DFT results

formula & space group & functional & remark & result \\
\hline
TiAgCu$_2$ & I-4m2 & PBEsol & - & energy of formation 0.04 eV/atom \\
delta′-NbN & - & PBE & without LO-TO splitting & top optical phonon 636 cm-1 \\